Computed values

When Sr2LaWO6 in C2/m is calculated with DFT-r2SCAN, the energy of formation is -3.02 eV/atom.
We ran DFT (LDA) on C8H5ClN4 in P-1 (+1% biaxial strain in the (001) plane) and found that its computed band gap is 2.44 eV.